First-principles data

We ran rev-vdW-DF2 on Co(CO)3(NO)* → Co(CO)2(NO)* + CO* on I-precovered, Si-terminated CoSi2(111) (5.4 I/nm²) (simulation cell of 1.12 nm² in the surface plane) (remark: DFT didn't follow the whole path) and found that its dTS(Co-C), breaking bond is 2.06 Å, its TS imaginary mode frequency with a frozen slab (absolute value) is 78 1/cm, its q_Bader(ads) at the TS is -1.95 e and its zero-point vibrational energy correction to the forward reaction barrier is -0.07 eV.

When the Co(CO)4* → Co(CO)3* + CO* step on a mixed Co/Si-terminated CoSi(100) slab carrying 6.8 co-adsorbed Cl per nm² (simulation cell of 1.17 nm² in the surface plane) is calculated with rev-vdW-DF2 (remark: the surface itself rearranges; the layer rearranges into a higher form than its reference, and a lower one may exist), the dTS(Co-C), breaking bond is 2.31 Å, the TS imaginary mode frequency with a frozen slab (absolute value) is 95 1/cm and the q_Bader(ads) at the TS is -0.97 e.